First-principles data

Q: What does r2SCAN + spin-orbit coupling give for valence-band holes in MoO$_{4}$Zn [C2/c]?
A: The thermopower S with 1e+18 carriers/cm³ at 300 K is 649 uV/K, the thermopower S with 1e+19 carriers/cm³ at 300 K is 451 uV/K, the thermopower S with 1e+20 carriers/cm³ at 300 K is 259 uV/K and the thermopower S with 1e+21 carriers/cm³ at 300 K is 111 uV/K.

Task: estimate the DFT-HSE06 result for negative charge carriers (e⁻) in NaCl-type NNd.
Answer: thermopower S with 1e+18 carriers/cm³ at 300 K -406 uV/K, thermopower S with 1e+19 carriers/cm³ at 300 K -215 uV/K and thermopower S with 1e+20 carriers/cm³ at 300 K -72 uV/K

Q: What does r2SCAN + spin-orbit coupling give for holes in Mg3HgO4 [Cmmm] (remark: The undoped crystal's own electrons and holes change the coefficient by 10 μV/K or more up to 10¹⁸ per cm³ at 900 K, and the second set's often at heavier doping and lower temperature too. Those values hang on the gap, and on giving electrons and holes the same relaxation time. r2SCAN usually makes a gap too narrow. HSE06 gives these bands a gap of 2.09 eV)?
A: The thermopower S with 1e+18 carriers/cm³ at 300 K is 630 uV/K, the thermopower S with 1e+19 carriers/cm³ at 300 K is 432 uV/K, the thermopower S with 1e+20 carriers/cm³ at 300 K is 234 uV/K and the thermopower S with 1e+21 carriers/cm³ at 300 K is 58 uV/K.

Q: What does r2SCAN + spin-orbit coupling give for negative charge carriers (e⁻) in Ca$_{2}$SnTe$_{3}$ [Immm]?
A: The thermopower S with 1e+18 carriers/cm³ at 300 K is -509 uV/K, the thermopower S with 1e+19 carriers/cm³ at 300 K is -313 uV/K, the thermopower S with 1e+20 carriers/cm³ at 300 K is -134 uV/K and the thermopower S with 1e+21 carriers/cm³ at 300 K is -23 uV/K.

Task: estimate the HSE06 + spin-orbit coupling result for negative charge carriers (e⁻) in CaGeSe$_{2}$ [Pm].
Answer: thermopower S with 1e+18 carriers/cm³ at 300 K -366 uV/K, thermopower S with 1e+19 carriers/cm³ at 300 K -183 uV/K and thermopower S with 1e+20 carriers/cm³ at 300 K -61 uV/K

Task: estimate the r2SCAN + spin-orbit coupling result for valence-band holes in DyNaS$_{2}$ [R$\bar{3}$m].
Answer: thermopower S with 1e+18 carriers/cm³ at 300 K 528 uV/K, thermopower S with 1e+19 carriers/cm³ at 300 K 336 uV/K, thermopower S with 1e+20 carriers/cm³ at 300 K 184 uV/K and thermopower S with 1e+21 carriers/cm³ at 300 K 90 uV/K

Task: estimate the HSE06 + spin-orbit coupling result for holes in anti-Ruddlesden-Popper Ca4Sb2O [I4/mmm].
Answer: thermopower S with 1e+18 carriers/cm³ at 300 K 424 uV/K, thermopower S with 1e+19 carriers/cm³ at 300 K 232 uV/K, thermopower S with 1e+20 carriers/cm³ at 300 K 82 uV/K and thermopower S with 1e+21 carriers/cm³ at 300 K 21 uV/K

Q: What does HSE06 + spin-orbit coupling give for negative charge carriers (e⁻) in CsI$_{3}$Mg [P6$_{3}$/mmc]?
A: The thermopower S with 1e+18 carriers/cm³ at 300 K is -448 uV/K, the thermopower S with 1e+19 carriers/cm³ at 300 K is -256 uV/K, the thermopower S with 1e+20 carriers/cm³ at 300 K is -101 uV/K and the thermopower S with 1e+21 carriers/cm³ at 300 K is -26 uV/K.